Relaxed structures from a DFT study of TaF adsorbed on Si-terminated TaSi2(10-12) precovered with 15.7 Si per nm²

They can include metastable forms and reference structures, such as a clean host or a free molecule. Learned potentials proposed many of the starting structures, and made any amorphous part.

A slab (FSi84Ta28), relaxed in rev-vdW-DF2 with the first 45 atoms held:
113
Lattice="14.3049 0 0 -4.6427 10.6756 0 0 0 25" pbc="T T F"
Si 10.787 1.638 6
Si 6.519 2.264 6.038
Si -0.298 5.197 6
Si 9.74 5.822 6.038
Si 2.923 8.755 6
Si -1.344 9.381 6.038
Si 13.721 0.529 6.488
Si 2.636 4.087 6.488
Si 5.857 7.646 6.488
Ta 8.317 0.564 6.88
Si 4.068 1.101 6.86
Ta 11.538 4.123 6.88
Si 7.289 4.66 6.86
Ta 0.454 7.681 6.88
Si 10.509 8.218 6.86
Ta 0.257 3.004 7.31
Ta 3.478 6.563 7.31
Ta 6.698 10.121 7.31
Ta 1.67 0.107 7.74
Ta 4.891 3.665 7.74
Ta 8.112 7.224 7.74
Si 9.069 3.049 7.759
Si -2.015 6.607 7.759
Si 1.205 10.166 7.759
Si 12.182 1.921 8.132
Si 1.098 5.48 8.132
Si 4.319 9.038 8.132
Si 6.761 2.045 8.581
Si 2.493 2.671 8.62
Si 9.981 5.604 8.581
Si 5.714 6.229 8.62
Si -1.103 9.162 8.581
Si 8.935 9.788 8.62
Si 9.695 0.936 9.069
Si -1.389 4.494 9.069
Si 1.831 8.053 9.069
Si 0.042 1.508 9.442
Si 3.263 5.067 9.442
Si 6.483 8.625 9.442
Ta 4.291 0.971 9.461
Ta 7.512 4.53 9.461
Ta 10.733 8.088 9.461
Ta 10.536 3.411 9.891
Ta -0.548 6.97 9.891
Ta 2.672 10.528 9.891
Ta 11.945 0.511 10.336
Si 5.034 3.461 10.328
Si 8.258 7.023 10.337
Ta 4.076 7.62 10.328
Si -2.838 10.574 10.291
Ta 0.858 4.087 10.353
Si 8.182 2.291 10.68
Si 11.401 5.867 10.67
Si 0.314 9.432 10.666
Si 2.735 2.47 11.181
Si 12.8 3.087 11.156
Si 5.91 5.973 11.239
Si 1.704 6.654 11.181
Si 9.135 9.531 11.181
Si 4.922 10.143 11.217
Si 5.719 1.326 11.589
Si 8.874 4.925 11.634
Si -2.159 8.411 11.613
Ta 6.745 8.445 12.032
Si 2.47 9.014 12.022
Ta 0.285 1.4 12.128
Si 10.351 1.907 12.056
Ta 3.431 4.948 12.149
Si -0.718 5.535 12.093
Ta 3.301 0.223 12.345
Ta 6.523 3.732 12.477
Ta 9.781 7.302 12.472
Ta 7.929 0.916 12.898
Ta 11.101 4.485 12.86
Si 4.461 7.472 12.943
Ta 0.048 8.11 12.88
Si 12.088 0.172 12.97
Si 1.016 3.955 13.017
Si -3.643 9.732 13.09
Si 4.234 2.584 13.254
Si 7.406 6.195 13.336
Si 8.883 3.267 13.495
Si 12.675 2.605 13.618
Si -2.207 6.809 13.632
Si 0.932 10.499 13.68
Si 1.709 6.388 13.782
Si 10.054 0.116 14.212
Si 2.083 1.27 14.288
Si 3.562 9.25 14.309
Si 13.804 0.34 14.678
Si 4.156 5.747 14.74
Si 7.319 8.29 14.656
Si 2.857 3.721 14.776
Si 6.244 2.129 14.892
Si -1.236 9.98 14.904
Si 6.26 4.629 14.99
Si 9.82 5.952 14.989
Si 9.715 8.623 14.98
Si -1.624 4.608 15.089
Ta 0.392 2.76 15.395
Si -0.886 7.561 15.448
Si 1.512 8.674 15.36
Si 8.595 1.803 15.46
Si 10.335 3.717 15.485
Si 0.594 5.423 15.756
Si 12.17 2.035 15.974
Si 7.673 6.231 15.975
Si 5.379 9.002 15.957
Si 5.247 0.165 16.218
Si 2.584 6.703 16.352
Si -3.129 7.355 16.471
Si 10.303 0.583 16.638
F 0.92 2.475 17.217

A slab (FSi84Ta28), relaxed in rev-vdW-DF2 with the first 45 atoms held:
113
Lattice="14.3049 0 0 -4.6427 10.6756 0 0 0 25" pbc="T T F"
Si 10.787 1.638 6
Si 6.519 2.264 6.038
Si -0.298 5.197 6
Si 9.74 5.822 6.038
Si 2.923 8.755 6
Si -1.344 9.381 6.038
Si 13.721 0.529 6.488
Si 2.636 4.087 6.488
Si 5.857 7.646 6.488
Ta 8.317 0.564 6.88
Si 4.068 1.101 6.86
Ta 11.538 4.123 6.88
Si 7.289 4.66 6.86
Ta 0.454 7.681 6.88
Si 10.509 8.218 6.86
Ta 0.257 3.004 7.31
Ta 3.478 6.563 7.31
Ta 6.698 10.121 7.31
Ta 1.67 0.107 7.74
Ta 4.891 3.665 7.74
Ta 8.112 7.224 7.74
Si 9.069 3.049 7.759
Si -2.015 6.607 7.759
Si 1.205 10.166 7.759
Si 12.182 1.921 8.132
Si 1.098 5.48 8.132
Si 4.319 9.038 8.132
Si 6.761 2.045 8.581
Si 2.493 2.671 8.62
Si 9.981 5.604 8.581
Si 5.714 6.229 8.62
Si -1.103 9.162 8.581
Si 8.935 9.788 8.62
Si 9.695 0.936 9.069
Si -1.389 4.494 9.069
Si 1.831 8.053 9.069
Si 0.042 1.508 9.442
Si 3.263 5.067 9.442
Si 6.483 8.625 9.442
Ta 4.291 0.971 9.461
Ta 7.512 4.53 9.461
Ta 10.733 8.088 9.461
Ta 10.536 3.411 9.891
Ta -0.548 6.97 9.891
Ta 2.672 10.528 9.891
Ta 11.94 0.528 10.344
Si 5.041 3.447 10.301
Si 8.281 7.046 10.343
Ta 4.07 7.633 10.344
Si -2.826 10.572 10.307
Ta 0.876 4.07 10.358
Si 8.167 2.288 10.717
Si 11.403 5.878 10.668
Si 0.31 9.426 10.654
Si 2.744 2.451 11.163
Si 12.766 3.065 11.173
Si 5.908 5.988 11.164
Si 1.72 6.654 11.194
Si 9.149 9.527 11.178
Si 4.905 10.177 11.247
Si 5.74 1.294 11.595
Si 8.903 4.95 11.642
Si -2.199 8.429 11.649
Ta 6.754 8.488 12.004
Ta 0.285 1.407 12.073
Si 10.359 1.92 12.069
Ta 3.494 4.928 12.108
Si -0.738 5.473 12.095
Si 2.465 9.037 12.071
Ta 6.545 3.763 12.397
Ta 3.27 0.239 12.454
Ta 9.734 7.336 12.653
Ta 11.137 4.46 12.796
Ta 0.06 8.04 12.818
Si 12.107 0.219 12.947
Si 4.496 7.509 12.949
Ta 7.907 0.874 13.039
Si 1.087 3.831 13.014
Si -3.644 9.765 13.142
Si 4.322 2.606 13.154
Si 7.345 6.232 13.184
Si 8.89 3.311 13.511
Si -2.16 6.802 13.61
Si 1.578 6.151 13.661
Si 0.814 10.448 13.662
Si -1.184 3.205 13.876
Si 10.145 0.336 14.294
Si 1.707 1.575 14.262
Si 3.776 9.249 14.425
Si 7.566 8.473 14.528
Si 4.366 5.755 14.617
Si 13.767 0.609 14.693
Si 6.264 2.447 14.739
Si 2.897 3.716 14.807
Si -1.823 9.844 14.943
Si 6.528 4.808 15.005
Si 1.478 8.358 15.132
Si 10.776 3.43 15.185
Si 10.533 5.806 15.181
Si 9.951 8.937 15.259
Si -0.811 7.795 15.439
Ta 3.949 1.394 15.504
Si 8.245 6.375 15.549
Si 8.72 2.028 15.598
Si 6.671 0.104 15.68
Si 2.441 6.319 15.91
Si 5.678 9.172 15.985
Si -0.49 4.17 16.078
Si 12.588 2.114 16.202
Si 10.517 0.771 16.698
Si -1.887 6.064 16.675
Si 1.786 4.261 16.873
F 4.002 1.487 17.397

A slab (FSi84Ta28), relaxed in rev-vdW-DF2 with the first 45 atoms held:
113
Lattice="14.3049 0 0 -4.6427 10.6756 0 0 0 25" pbc="T T F"
Si 10.787 1.638 6
Si 6.519 2.264 6.038
Si -0.298 5.197 6
Si 9.74 5.822 6.038
Si 2.923 8.755 6
Si -1.344 9.381 6.038
Si 13.721 0.529 6.488
Si 2.636 4.087 6.488
Si 5.857 7.646 6.488
Ta 8.317 0.564 6.88
Si 4.068 1.101 6.86
Ta 11.538 4.123 6.88
Si 7.289 4.66 6.86
Ta 0.454 7.681 6.88
Si 10.509 8.218 6.86
Ta 0.257 3.004 7.31
Ta 3.478 6.563 7.31
Ta 6.698 10.121 7.31
Ta 1.67 0.107 7.74
Ta 4.891 3.665 7.74
Ta 8.112 7.224 7.74
Si 9.069 3.049 7.759
Si -2.015 6.607 7.759
Si 1.205 10.166 7.759
Si 12.182 1.921 8.132
Si 1.098 5.48 8.132
Si 4.319 9.038 8.132
Si 6.761 2.045 8.581
Si 2.493 2.671 8.62
Si 9.981 5.604 8.581
Si 5.714 6.229 8.62
Si -1.103 9.162 8.581
Si 8.935 9.788 8.62
Si 9.695 0.936 9.069
Si -1.389 4.494 9.069
Si 1.831 8.053 9.069
Si 0.042 1.508 9.442
Si 3.263 5.067 9.442
Si 6.483 8.625 9.442
Ta 4.291 0.971 9.461
Ta 7.512 4.53 9.461
Ta 10.733 8.088 9.461
Ta 10.536 3.411 9.891
Ta -0.548 6.97 9.891
Ta 2.672 10.528 9.891
Ta 11.954 0.522 10.338
Si 5.03 3.456 10.314
Ta 0.866 4.062 10.318
Si 8.266 7.044 10.339
Ta 4.08 7.623 10.34
Si -2.846 10.574 10.312
Si 8.192 2.294 10.675
Si 11.396 5.887 10.669
Si 0.293 9.425 10.673
Si 2.75 2.452 11.165
Si 12.77 3.064 11.197
Si 5.895 5.981 11.211
Si 1.714 6.636 11.183
Si 9.158 9.532 11.219
Si 4.924 10.185 11.228
Si 5.701 1.314 11.596
Si 8.885 4.954 11.638
Si -2.208 8.45 11.684
Ta 0.284 1.378 12.045
Ta 6.745 8.495 12.005
Si 2.464 8.991 12.041
Si 10.388 1.924 12.077
Ta 3.445 4.923 12.145
Si -0.724 5.489 12.123
Ta 3.257 0.239 12.435
Ta 6.518 3.738 12.441
Ta 9.733 7.319 12.564
Ta 11.123 4.496 12.804
Ta 0.077 8.028 12.838
Ta 7.923 0.966 12.89
Si 0.997 3.801 12.914
Si 12.118 0.245 12.953
Si 4.477 7.61 12.978
Si 7.359 6.239 13.226
Si -3.687 9.745 13.189
Si 4.287 2.57 13.272
Si 8.895 3.319 13.474
Si -2.196 6.853 13.604
Si 0.904 10.445 13.65
Si 1.567 6.152 13.767
Si -1.192 3.384 13.981
Si 10.108 0.286 14.235
Si 1.795 1.502 14.318
Si 3.583 9.448 14.341
Si 4.335 5.77 14.553
Si 7.391 8.393 14.597
Si 13.771 0.765 14.703
Si 2.763 3.678 14.683
Si 6.32 2.249 14.859
Si 6.446 4.694 14.987
Si -1.279 10.378 15.089
Si 10.619 3.597 15.221
Si 10.34 5.981 15.183
Si 1.219 8.336 15.179
Si 9.69 8.924 15.255
Si -1.162 8.025 15.436
Si 8.654 1.938 15.494
Si 8.02 6.298 15.671
Si 1.382 5.091 15.991
Si 5.414 9.201 15.998
Si 5.557 0.225 16.072
Si 12.464 2.241 16.229
Si -0.873 4.466 16.217
Si 2.985 6.773 16.3
Si 10.388 0.796 16.671
Si -2.234 6.38 16.83
Ta 2.914 9.231 16.851
F 3.012 9.681 18.692

A slab (FSi84Ta28), relaxed in rev-vdW-DF2 with the first 45 atoms held:
113
Lattice="14.3049 0 0 -4.6427 10.6756 0 0 0 25" pbc="T T F"
Si 10.787 1.638 6
Si 6.519 2.264 6.038
Si -0.298 5.197 6
Si 9.74 5.822 6.038
Si 2.923 8.755 6
Si -1.344 9.381 6.038
Si 13.721 0.529 6.488
Si 2.636 4.087 6.488
Si 5.857 7.646 6.488
Ta 8.317 0.564 6.88
Si 4.068 1.101 6.86
Ta 11.538 4.123 6.88
Si 7.289 4.66 6.86
Ta 0.454 7.681 6.88
Si 10.509 8.218 6.86
Ta 0.257 3.004 7.31
Ta 3.478 6.563 7.31
Ta 6.698 10.121 7.31
Ta 1.67 0.107 7.74
Ta 4.891 3.665 7.74
Ta 8.112 7.224 7.74
Si 9.069 3.049 7.759
Si -2.015 6.607 7.759
Si 1.205 10.166 7.759
Si 12.182 1.921 8.132
Si 1.098 5.48 8.132
Si 4.319 9.038 8.132
Si 6.761 2.045 8.581
Si 2.493 2.671 8.62
Si 9.981 5.604 8.581
Si 5.714 6.229 8.62
Si -1.103 9.162 8.581
Si 8.935 9.788 8.62
Si 9.695 0.936 9.069
Si -1.389 4.494 9.069
Si 1.831 8.053 9.069
Si 0.042 1.508 9.442
Si 3.263 5.067 9.442
Si 6.483 8.625 9.442
Ta 4.291 0.971 9.461
Ta 7.512 4.53 9.461
Ta 10.733 8.088 9.461
Ta 10.536 3.411 9.891
Ta -0.548 6.97 9.891
Ta 2.672 10.528 9.891
Ta 11.945 0.528 10.333
Si 5.041 3.444 10.31
Ta 0.87 4.051 10.33
Si 8.27 7.048 10.349
Ta 4.07 7.631 10.335
Si -2.821 10.574 10.317
Si 8.176 2.291 10.699
Si 11.399 5.876 10.667
Si 0.291 9.43 10.691
Si 2.751 2.439 11.156
Si 12.762 3.068 11.211
Si 5.888 5.982 11.188
Si 1.703 6.65 11.198
Si 9.148 9.527 11.187
Si 4.916 10.182 11.229
Si 5.71 1.29 11.602
Si 8.891 4.96 11.637
Si -2.193 8.437 11.672
Ta 0.298 1.373 11.993
Ta 6.751 8.504 12.022
Si 10.38 1.924 12.074
Ta 3.451 4.941 12.144
Si -0.719 5.498 12.102
Si 2.456 9.029 12.059
Ta 6.533 3.758 12.417
Ta 3.27 0.237 12.496
Ta 9.73 7.332 12.631
Ta 11.121 4.484 12.815
Si 12.132 0.263 12.933
Ta 7.91 0.935 12.949
Si 0.975 3.779 12.925
Si 4.477 7.561 12.946
Ta 0.077 8.043 12.883
Si 4.313 2.62 13.179
Si 7.34 6.226 13.195
Si -3.68 9.768 13.153
Si 8.881 3.317 13.475
Si -2.188 6.802 13.6
Si 1.544 6.169 13.769
Si 0.866 10.509 13.827
Si -1.195 3.482 14.06
Si 10.117 0.287 14.211
Si 1.639 1.649 14.196
Si 3.636 9.359 14.358
Si 2.803 3.851 14.615
Si 7.511 8.417 14.581
Si 13.73 0.778 14.689
Si 4.284 5.897 14.686
Si 6.278 2.282 14.808
Si 6.419 4.761 14.96
Si -1.837 9.843 14.991
Si 10.661 3.53 15.203
Si 10.445 5.922 15.221
Si 1.551 8.419 15.237
Si 9.85 9.095 15.3
Si -0.868 7.747 15.436
Ta 3.835 1.476 15.532
Si 8.672 1.96 15.512
Si 8.117 6.307 15.574
Si 5.556 9.141 15.922
Si 1.41 5.162 15.991
Si 12.469 2.211 16.242
Si -0.8 4.415 16.298
Si 0.641 10.274 16.392
Si 2.952 6.887 16.509
Si 10.436 0.724 16.629
Si -2.142 6.324 16.899
F 3.318 2.234 17.204

A slab (FSi84Ta28), relaxed in rev-vdW-DF2 with the first 45 atoms held:
113
Lattice="14.3049 0 0 -4.6427 10.6756 0 0 0 25" pbc="T T F"
Si 10.787 1.638 6
Si 6.519 2.264 6.038
Si -0.298 5.197 6
Si 9.74 5.822 6.038
Si 2.923 8.755 6
Si -1.344 9.381 6.038
Si 13.721 0.529 6.488
Si 2.636 4.087 6.488
Si 5.857 7.646 6.488
Ta 8.317 0.564 6.88
Si 4.068 1.101 6.86
Ta 11.538 4.123 6.88
Si 7.289 4.66 6.86
Ta 0.454 7.681 6.88
Si 10.509 8.218 6.86
Ta 0.257 3.004 7.31
Ta 3.478 6.563 7.31
Ta 6.698 10.121 7.31
Ta 1.67 0.107 7.74
Ta 4.891 3.665 7.74
Ta 8.112 7.224 7.74
Si 9.069 3.049 7.759
Si -2.015 6.607 7.759
Si 1.205 10.166 7.759
Si 12.182 1.921 8.132
Si 1.098 5.48 8.132
Si 4.319 9.038 8.132
Si 6.761 2.045 8.581
Si 2.493 2.671 8.62
Si 9.981 5.604 8.581
Si 5.714 6.229 8.62
Si -1.103 9.162 8.581
Si 8.935 9.788 8.62
Si 9.695 0.936 9.069
Si -1.389 4.494 9.069
Si 1.831 8.053 9.069
Si 0.042 1.508 9.442
Si 3.263 5.067 9.442
Si 6.483 8.625 9.442
Ta 4.291 0.971 9.461
Ta 7.512 4.53 9.461
Ta 10.733 8.088 9.461
Ta 10.536 3.411 9.891
Ta -0.548 6.97 9.891
Ta 2.672 10.528 9.891
Ta 11.952 0.527 10.336
Si 5.026 3.454 10.312
Ta 0.864 4.058 10.293
Si 8.27 7.038 10.331
Ta 4.078 7.636 10.343
Si -2.846 10.575 10.301
Si 8.178 2.298 10.686
Si 11.394 5.87 10.673
Si 0.291 9.42 10.698
Si 2.751 2.466 11.167
Si 12.765 3.056 11.218
Si 5.885 5.99 11.201
Si 1.724 6.617 11.215
Si 9.18 9.539 11.213
Si 4.914 10.206 11.243
Si 5.691 1.334 11.637
Si 8.877 4.93 11.638
Si -2.184 8.446 11.677
Ta 0.295 1.357 12.021
Ta 6.775 8.54 11.97
Si 10.366 1.952 12.082
Si -0.723 5.505 12.107
Si 2.469 9.021 12.063
Ta 3.468 4.918 12.178
Ta 3.235 0.229 12.413
Ta 6.492 3.768 12.445
Ta 9.731 7.305 12.538
Si 0.929 3.823 12.837
Ta 11.116 4.472 12.833
Si 12.112 0.309 12.937
Ta 7.929 0.974 12.925
Ta 0.1 8.003 12.876
Si 4.548 7.75 12.985
Si 7.372 6.321 13.158
Si -3.696 9.72 13.209
Si 4.237 2.53 13.258
Si 8.821 3.383 13.555
Si -2.188 6.846 13.581
Si 0.879 10.44 13.724
Si 1.696 6.287 13.951
Si -1.147 3.542 14.077
Si 10.125 0.376 14.303
Si 1.775 1.48 14.303
Si 3.597 9.453 14.434
Si 7.5 8.626 14.52
Si 4.191 6.109 14.618
Si 13.736 0.981 14.665
Si 2.441 3.704 14.661
Si 7.115 4.674 14.879
Si 6.449 1.806 15.005
Si -1.439 10.289 15.032
Si 10.733 3.518 15.229
Si 10.586 5.92 15.258
Ta 4.854 3.771 15.426
Si -1.028 7.965 15.401
Si 1.382 8.614 15.373
Si 9.68 9.354 15.406
Si 8.347 6.589 15.456
Si 8.792 2.055 15.64
Si 5.573 9.211 15.946
Si 1.383 5.198 16.122
Si 5.255 0.095 16.267
Si 12.53 2.303 16.345
Si -0.845 4.577 16.286
Si 2.866 7.011 16.483
Si 10.507 0.763 16.756
Si -2.131 6.485 16.965
F 4.661 3.552 17.291
